Computed values

At the PBE+D3(BJ) level, Td-tungsten ditelluride (-2% [010] uniaxial strain) shows a density of electronic states g(E) within roughly 0.4 eV on either side of the Fermi level of 0.267 states/eV per atom, a ΔE vs. the undeformed cell of 4.789 meV atom⁻¹ and an applied uniaxial stress (σ > 0 for tension) of -3.006 GPa.

At the r2SCAN level, monoclinic Mg<sub>10</sub>TlIn (space group C2, #5) shows a density of electronic states g(E) within roughly 0.4 eV on either side of the Fermi level of 0.358 states/eV per atom.

At the WC level, monoclinic Ti<sub>5</sub>MoN<sub>6</sub> (space group C2/m, #12) (uniaxial ε_[001] = -3.6%, ε<sub>⊥</sub> = 0) shows a density of electronic states g(E) within roughly 0.4 eV on either side of the Fermi level of 0.426 states/eV per atom.

At the PBE level, trigonal SnSi<sub>7</sub>C<sub>4</sub>Ge<sub>4</sub> (space group P3m1, #156) ((0001) biaxial strain, ε<sub>∥</sub> = +1.6%, ε<sub>⊥</sub> = 0) shows a density of electronic states g(E) within roughly 0.4 eV on either side of the Fermi level of 0.113 states/eV per atom.